First-principles data

Within r2SCAN+rVV10, from the optical spectrum, Na1 Se2 Sn1 [R-3m] is found to have a Drude plasma energy ħω_p of 3.21 eV. Au1 Rb3 Sn4 [Imm2] was studied in HSE06, where its calculated direct gap E_g^dir equals 0.72 eV. Al2 Ga2 Li1 [I4/mmm] was studied in PBEsol, where its bulk resistivity at room temperature equals 11 μΩ·cm. Within r²SCAN, Th2CH3 [P-3m1] is found to have a calculated bandgap of 0.0 eV. Within r²SCAN, F7 Y1 Zr1 [P21/m] is found to have an atomic volume of 16 A^3/atom. Within r2SCAN+rVV10, Ta1 Te1 W1 [P4/nmm] is found to have an atomic volume of 21 A^3/atom. Within r²SCAN, H9 Th1 Y2 [Immm] is found to have a total magnetic moment per atom of 0.0 μB per atom. Al1 Sn1 Te1 [R-3m] (temperature: 600, doping: 20) was studied in r²SCAN, where its two-signed thermopower at 600 K equals 0 uV/K. Au3 Cd1 [I4/mmm] (element: Au) was studied in r2SCAN, with a core hole, where its mean Au 4f7/2 core-level binding energy from core-hole calculations equals 84.26 eV and its largest Au 4f7/2 core-level shift between any two sites equals 0.05 eV. K2 Pt1 Se2 [Immm] was studied in HSE06, where its calculated bandgap equals 2.0 eV. Within r²SCAN, Ru3B [P-6m2] is found to have an atomic volume of 12 A^3/atom. C3 Lu2 N6 [R32] was studied in r²SCAN, where its total magnetic moment per atom equals 0.0 μB per atom.